Ta2ReB2 (P4/mbm) by r2SCAN meta-GGA => bulk modulus 321 GPa
Ba₂CrWO₆ (barium chromium tungsten oxide) (No. 139) by r2SCAN+U => bulk modulus 172 GPa
Ni13Zn3 (I4/mmm) by r2SCAN meta-GGA => bulk modulus 197 GPa
GdIrSb (gadolinium iridium antimonide) (No. 62) by r2SCAN+rVV10 => bulk modulus 137 GPa
Na₂CsPS₄ (No. 121) by r2SCAN meta-GGA => bulk modulus 25 GPa
Ta3Te2 (I4/mmm) by r2SCAN+rVV10 => bulk modulus 69 GPa
Tm₃Mg₂Al intermetallic (No. 164) by r2SCAN meta-GGA => bulk modulus 55 GPa
CaNi₂Si₂ (calcium nickel silicide) (No. 139) by r2SCAN meta-GGA => bulk modulus 114 GPa
YInSe3 (R3m) by r2SCAN+D4 => bulk modulus 33 GPa
SrPt₃ZnB (strontium platinum zinc boride) (No. 191) by r2SCAN meta-GGA => bulk modulus 151 GPa
Li₁₂Fe₄TaO₃₂H₄P₇ (No. 1) by r2SCAN+U => bulk modulus 74 GPa
Nb18Ga11Sn (C2) by r2SCAN meta-GGA => bulk modulus 176 GPa